Calculated properties

Q: What does transition-state theory on optB88-vdW//r²SCAN+rVV10 give for the reaction O-H* + MoCl5 → O-MoCl4* + HCl on amorphous SiO2 with 4.1 OH per nm² (1.45 nm² cell, gas at 10 Pa) (remark: r2SCAN+rVV10 missed its lab check on sticking probabilities; a lower path may exist; one patch of a glass that a learned potential made; the slab has a lower form)?
A: The Ea(from adsorbed state, 250 °C) in the Arrhenius rate law is 0.50 eV, the log10(k/s⁻¹) from the adsorbed state at 250 °C is 8.4, the decadic logarithm of the reverse reaction rate constant, k in s⁻¹, at 250 °C is 9.5 and the log10 of the reaction probability per impingement at T = 250 °C is 0.0.

Q: What does transition-state theory on r²SCAN+rVV10 give for the reaction [C2H2O2]H* + RuO4 → [C2H2O2]ORuO2(OH)* at a full inhibitor layer of acetic acid (bound by AcOH + NH2* → C2H3O2* + NH3; 4.3 per nm²) on amorphous Si3N4 with 4.3 NH2 and 4.3 NH per nm² (1.16 nm² cell, gas at 10 Pa) (remark: not checked against measurements; from a constrained structure, not a true saddle; its edge-sharing tetrahedra may be unusually reactive; one patch of a glass that a learned potential made; the slab has a lower form; with estimated vibrations)?
A: The Ea(from adsorbed state, 250 °C) in the Arrhenius rate law is 1.00 eV, the log10 of the pre-exponential factor for the reaction from the adsorbed state in s⁻¹ at 250 °C is 11.4, the log10(k/s⁻¹) from the adsorbed state at 250 °C is 1.7, the decadic logarithm of the reverse reaction rate constant, k in s⁻¹, at 250 °C is -2.1 and the log10 of the reaction probability per impingement at T = 250 °C is -8.4.

Q: What does transition-state theory on rev-vdW-DF2//r²SCAN+rVV10 give for the reaction HfCp(NMe2)3 → C11H22HfN3* + H* (by C-H scission; HfCp(NMe2)3 = (cyclopentadienyl)tris(dimethylamido)hafnium) at a full inhibitor layer of (dimethylamino)trimethylsilane (bound by SiMe3(NMe2) → SiC5H14N* + ½ H2; 1.9 per nm²), less one molecule per cell, on clean Ru(0001) surface (supercell area 1.57 nm², p_gas = 10 Pa) (remark: not checked against measurements; with estimated vibrations)?
A: The Ea(from adsorbed state, 250 °C) in the Arrhenius rate law is 0.41 eV, the log10(k/s⁻¹) from the adsorbed state at 250 °C is 9.2, the decadic logarithm of the reverse reaction rate constant, k in s⁻¹, at 250 °C is 4.8 and the log10 of the reaction probability per impingement at T = 250 °C is 0.0.

Q: What does transition-state theory on rev-vdW-DF2//r²SCAN+rVV10 give for the reaction Hf(NMe2)4 → C8H23HfN4* + H* (by C-H scission; Hf(NMe2)4 = tetrakis(dimethylamido)hafnium) at a full inhibitor layer of butanal (bound by butanal → C4H7O* + ½ H2; 4.0 per nm²) on clean W(110) surface (supercell area 1.48 nm², p_gas = 10 Pa) (remark: not checked against measurements; an unconfirmed saddle; with estimated vibrations)?
A: The Ea(from adsorbed state, 250 °C) in the Arrhenius rate law is 1.23 eV, the log10(k/s⁻¹) from the adsorbed state at 250 °C is -3.3 and the log10 of the reaction probability per impingement at T = 250 °C is -18.0.

Q: What does transition-state theory on optB88-vdW//r²SCAN+rVV10 give for the reaction O-H* + MoO2Cl2 → O-MoO2Cl* + HCl at a full inhibitor layer of HCOOH (bound by HCOOH + OH* → CHO2* + H2O; 4.5 per nm²), less one molecule per cell, on a-Al₂O₃ (7.2 OH/nm²) (supercell area 1.11 nm², p_gas = 10 Pa) (remark: not checked against measurements; an unconfirmed saddle; one patch of a glass that a learned potential made; the slab has a lower form; with estimated vibrations)?
A: The Ea(from adsorbed state, 400 °C) in the Arrhenius rate law is 1.18 eV, the log10(k/s⁻¹) from the adsorbed state at 400 °C is 4.4, the decadic logarithm of the reverse reaction rate constant, k in s⁻¹, at 400 °C is 9.5 and the log10 of the reaction probability per impingement at T = 400 °C is -7.0.

Task: estimate the transition-state theory on rev-vdW-DF2//r²SCAN+rVV10 result for the reaction HfCl4 → HfCl3* + Cl* on clean (100) surface of TiN (supercell area 1.16 nm², p_gas = 10 Pa) (remark: this method missed its lab check on sticking probabilities).
Answer: Ea(from adsorbed state, 250 °C) in the Arrhenius rate law 1.53 eV, log10(k/s⁻¹) from the adsorbed state at 250 °C -1.2, decadic logarithm of the reverse reaction rate constant, k in s⁻¹, at 250 °C 11.2 and log10 of the forward rate per site in s⁻¹ at 250 °C, ignoring the reverse reaction -1.2